Computed values

## Sr2PdZn2P3 in P63/mmc
r2SCAN meta-GGA results
volume-specific absorption cross-section σ_abs/V of a small sphere in H₂O (400–700 nm): 7.9 μm²/μm³
volume-specific absorption cross-section σ_abs/V of a small sphere in H₂O (700–1350 nm): 7.8 μm²/μm³